Simulation summary

Within r2SCAN, a Ga atom (bonded to 5 O; 2.66 Å from the defect) at interstitial H (charge +1; as a hydroxyl; nearest metals Ga at 2.3 Å, Ga at 2.7 Å, In at 2.8 Å, Zn at 2.9 Å and In at 3.0 Å) in a-InGaZnO₄ cooled at a rate of 3 × 10¹² K/s (remark: such values missed their lab check; a learned potential made the glass; includes a lasting rearrangement of the glass) is found to have a quadrupole coupling C_Q of ⁷¹Ga of 7.2 MHz and a field-gradient asymmetry η of 0.80.
A Ga atom (bonded to 5 O at 1.87 to 2.13 Å) in amorphous Ga2O3 (defect-free, quenched sample 4) was studied in r2SCAN (remark: such values missed their lab check; a learned potential made the glass), where its quadrupole coupling C_Q of ⁷¹Ga equals -26.2 MHz and its field-gradient asymmetry η equals 0.40.